Computed values

When a Pb_{Ru} center in hexagonal Ru2B3 [P63/mmc, hexagonal] (substituted fraction x = 1/16) is calculated with DFT-HSE06, the electronic DOS in a window of about ±0.4 eV centered on the Fermi energy is 0.151 states/eV per atom. We ran DFT-PBEsol on a Si_{In} center (site 1 of 2) in tetragonal SnIn3Sc12 [P4/mmm, tetragonal] (substituted fraction x = 1/6) (remark: doubtful: the average over energy may be far from the value at the Fermi level itself, and can even change the other way) and found that its electronic DOS in a window of about ±0.4 eV centered on the Fermi energy is 1.438 states/eV per atom. We ran r2SCAN+D3(BJ) on a neutral Sc_{Bi} center in orthorhombic Sc5Si2Bi [Fmmm, orthorhombic] (supercell of 32 atoms) and found that its electronic DOS in a window of about ±0.4 eV centered on the Fermi energy is 1.070 states/eV per atom. When a neutral Zr_{Pb} center in hexagonal Pb3Zr5Se [P63/mcm, hexagonal] (supercell of 36 atoms) is calculated with DFT (LDA), the electronic DOS in a window of about ±0.4 eV centered on the Fermi energy is 0.615 states/eV per atom. We ran HISS on a neutral Ca vacancy in CaScCu2Ga2 [P-3m1] (36-atom cell) and found that its electronic DOS in a window of about ±0.4 eV centered on the Fermi energy is 0.379 states/eV per atom. When a neutral V_{Pd} center in rhombohedral InPd3Ba2 [R-3m, rhombohedral] (supercell of 24 atoms) is calculated with DFT-PBEsol, the electronic DOS in a window of about ±0.4 eV centered on the Fermi energy is 0.580 states/eV per atom. When a Zr_{Mo} center in tetragonal MoTaN [P4/nmm, tetragonal] (substituted fraction x = 1/8) is calculated with DFT-PBEsol, the electronic DOS in a window of about ±0.4 eV centered on the Fermi energy is 0.343 states/eV per atom. When a neutral Mo_{Se} center (site 2 of 4) in hexagonal MoW2TaSe8 [P-6m2, hexagonal] (supercell of 36 atoms) is calculated with rVV10, the electronic DOS in a window of about ±0.4 eV centered on the Fermi energy is 0.410 states/eV per atom.